[rev-vdW-DF2] the reaction CHC(O)CO* → CHCO* + CO* on Ir(100) (remark: not checked against measurements): reaction energy for separately adsorbed reactants and products = -1.41 eV
[rev-vdW-DF2] the reaction cyclo[CCCCHCHCH]* → CCHCHCHCC* on Si/Ti-terminated C54-TiSi2(131) (axes a < b < c) (remark: not checked against measurements): reaction energy for separately adsorbed reactants and products = -0.16 eV
[rev-vdW-DF2] HCOOH* → COOH* + H* on Ru(0001) precovered with 5.9 O/nm², slab area 1.02 × 10⁻¹⁴ cm² per cell (remark: not checked against measurements): reaction energy for separately adsorbed reactants and products = -0.05 eV
[rev-vdW-DF2//r2SCAN+rVV10] hydroxylated rutile SnO2(110), with 4.7 terminal OH and 4.7 bridging OH per nm², reaction O-Sn(NMe2)3* + OH → O-Sn(NMe2)2(OH)* + NMe2 (ligand's substitution by a radical; following O-H* + Sn(NMe2)4 → O-Sn(NMe2)3* + HNMe2; the grafted Sn is bonded to one O and one OH of the surface), 1.29 nm² cell (remark: not checked against measurements; sensitive to the slab's thickness; the starting surface has a lower form): overall reaction energy, from separated reactants to separated products = -1.63 eV